DFT results

crystal & symmetry & method & result \\
\hline
Sr$_4$GeSe$_5$ & No. 79 & r2SCAN+rVV10 & mean atoms-in-molecules (AIM) basin volume for Sr 19.4 Å³; mean atoms-in-molecules (AIM) basin volume for Ge 21.6 Å³; mean atoms-in-molecules (AIM) basin volume for Se 38.7 Å³ \\
CsKS3 & Cmc21 & r2SCAN+rVV10 & mean atoms-in-molecules (AIM) basin volume for Cs 35.4 Å³; mean atoms-in-molecules (AIM) basin volume for K 21.9 Å³; mean atoms-in-molecules (AIM) basin volume for S 30.5 Å³ \\
Al$_5$Ir$_3$La & No. 62 & DFT (r2SCAN) & mean atoms-in-molecules (AIM) basin volume for La 20.8 Å³; mean atoms-in-molecules (AIM) basin volume for Ir 32.7 Å³; mean atoms-in-molecules (AIM) basin volume for Al 6.6 Å³ \\
C$_8$H$_{16}$N$_2$O$_8$S$_2$ & No. 14 & r2SCAN+rVV10 & mean atoms-in-molecules (AIM) basin volume for C 9.0 Å³; mean atoms-in-molecules (AIM) basin volume for H 5.0 Å³; mean atoms-in-molecules (AIM) basin volume for O 17.4 Å³; mean atoms-in-molecules (AIM) basin volume for N 13.2 Å³; mean atoms-in-molecules (AIM) basin volume for S 3.7 Å³ \\
AlZnRhTi & No. 216 & DFT (r2SCAN) & mean atoms-in-molecules (AIM) basin volume for Ti 9.9 Å³; mean atoms-in-molecules (AIM) basin volume for Rh 24.1 Å³; mean atoms-in-molecules (AIM) basin volume for Zn 15.1 Å³; mean atoms-in-molecules (AIM) basin volume for Al 7.9 Å³ \\
ZrRb$_2$Br$_4$F$_2$ & No. 12 & r2SCAN+rVV10 & mean atoms-in-molecules (AIM) basin volume for Rb 27.7 Å³; mean atoms-in-molecules (AIM) basin volume for Zr 11.6 Å³; mean atoms-in-molecules (AIM) basin volume for Br 39.6 Å³; mean atoms-in-molecules (AIM) basin volume for F 18.2 Å³ \\
Al$_2$Ba$_3$Ge$_4$ & No. 12 & DFT (r2SCAN) & mean atoms-in-molecules (AIM) basin volume for Ba 29.3 Å³; mean atoms-in-molecules (AIM) basin volume for Al 12.4 Å³; mean atoms-in-molecules (AIM) basin volume for Ge 37.8 Å³ \\
Sc2PdAg & P4/mmm & DFT (r2SCAN) & mean atoms-in-molecules (AIM) basin volume for Sc 11.5 Å³; mean atoms-in-molecules (AIM) basin volume for Pd 26.1 Å³; mean atoms-in-molecules (AIM) basin volume for Ag 26.5 Å³ \\
cubic Laves phase Ir$_2$U & - & DFT (r2SCAN) & mean atoms-in-molecules (AIM) basin volume for U 18.3 Å³; mean atoms-in-molecules (AIM) basin volume for Ir 17.5 Å³ \\
TiPd8Sb2 & Immm & DFT (r2SCAN) & mean atoms-in-molecules (AIM) basin volume for Ti 9.7 Å³; mean atoms-in-molecules (AIM) basin volume for Pd 17.0 Å³; mean atoms-in-molecules (AIM) basin volume for Sb 17.9 Å³ \\
TcNa$_2$F$_6$ & No. 164 & DFT (r2SCAN) & mean atoms-in-molecules (AIM) basin volume for Na 9.4 Å³; mean atoms-in-molecules (AIM) basin volume for Tc 10.3 Å³; mean atoms-in-molecules (AIM) basin volume for F 14.4 Å³ \\
AuPt$_2$ZnO$_6$ & No. 65 & DFT (r2SCAN) & mean atoms-in-molecules (AIM) basin volume for Zn 9.9 Å³; mean atoms-in-molecules (AIM) basin volume for Pt 13.7 Å³; mean atoms-in-molecules (AIM) basin volume for Au 17.1 Å³; mean atoms-in-molecules (AIM) basin volume for O 10.3 Å³ \\
SrPt2Ga2 & I4/mmm & DFT (r2SCAN) & mean atoms-in-molecules (AIM) basin volume for Sr 17.9 Å³; mean atoms-in-molecules (AIM) basin volume for Pt 23.1 Å³; mean atoms-in-molecules (AIM) basin volume for Ga 16.6 Å³ \\
Ti3Rh5 & Cmmm & DFT (r2SCAN) & mean atoms-in-molecules (AIM) basin volume for Ti 9.1 Å³; mean atoms-in-molecules (AIM) basin volume for Rh 17.5 Å³ \\
Ag4SbTe2 & C2 & r2SCAN+rVV10 & mean atoms-in-molecules (AIM) basin volume for Ag 20.3 Å³; mean atoms-in-molecules (AIM) basin volume for Sb 27.0 Å³; mean atoms-in-molecules (AIM) basin volume for Te 30.4 Å³ \\
Zn$_{10}$AgY & No. 47 & DFT (r2SCAN) & mean atoms-in-molecules (AIM) basin volume for Y 16.5 Å³; mean atoms-in-molecules (AIM) basin volume for Ag 21.2 Å³; mean atoms-in-molecules (AIM) basin volume for Zn 15.6 Å³ \\
In$_2$AgCa$_3$ & No. 65 & DFT (r2SCAN) & mean atoms-in-molecules (AIM) basin volume for Ca 15.4 Å³; mean atoms-in-molecules (AIM) basin volume for Ag 36.6 Å³; mean atoms-in-molecules (AIM) basin volume for In 40.0 Å³ \\
Sc3RuCu2 & Cmmm & DFT (r2SCAN) & mean atoms-in-molecules (AIM) basin volume for Sc 11.0 Å³; mean atoms-in-molecules (AIM) basin volume for Ru 25.2 Å³; mean atoms-in-molecules (AIM) basin volume for Cu 21.2 Å³ \\
Ti$_3$Y$_2$Ge$_4$ & No. 14 & DFT (r2SCAN) & mean atoms-in-molecules (AIM) basin volume for Y 15.5 Å³; mean atoms-in-molecules (AIM) basin volume for Ti 12.1 Å³; mean atoms-in-molecules (AIM) basin volume for Ge 25.4 Å³ \\
AcOBr & P4/nmm & DFT (r2SCAN) & mean atoms-in-molecules (AIM) basin volume for Ac 22.8 Å³; mean atoms-in-molecules (AIM) basin volume for O 14.1 Å³; mean atoms-in-molecules (AIM) basin volume for Br 33.6 Å³ \\
Y2In3Si2 & C2/m & DFT (r2SCAN) & mean atoms-in-molecules (AIM) basin volume for Y 16.8 Å³; mean atoms-in-molecules (AIM) basin volume for In 24.9 Å³; mean atoms-in-molecules (AIM) basin volume for Si 24.0 Å³ \\
C$_{12}$H$_8$CuN$_{10}$ & No. 14 & r2SCAN+rVV10 & mean atoms-in-molecules (AIM) basin volume for Cu 9.1 Å³; mean atoms-in-molecules (AIM) basin volume for C 9.1 Å³; mean atoms-in-molecules (AIM) basin volume for N 17.2 Å³; mean atoms-in-molecules (AIM) basin volume for H 6.1 Å³ \\
In$_4$CoMg & No. 140 & DFT (r2SCAN) & mean atoms-in-molecules (AIM) basin volume for Mg 6.6 Å³; mean atoms-in-molecules (AIM) basin volume for Co 18.1 Å³; mean atoms-in-molecules (AIM) basin volume for In 25.7 Å³ \\
ZnNb$_3$Ta$_6$ & No. 11 & DFT (r2SCAN) & mean atoms-in-molecules (AIM) basin volume for Ta 18.3 Å³; mean atoms-in-molecules (AIM) basin volume for Nb 16.8 Å³; mean atoms-in-molecules (AIM) basin volume for Zn 16.1 Å³ \\